Crystal & System & Functional & Ni 3d share of the extra electron's orbital in the rearranged anion [%] & Cl 3p share of the extra electron's orbital in the rearranged anion [%] & Root-mean-square radius of the extra electron's orbital in the rearranged anion [Å] \\
\hline
gaseous NiCl2(tmeda) & name: dichloro(tetramethylethylenediamine)nickel & ωB97M-V//ωB97X-D3(BJ) & 91 & 8 & 1.1 \\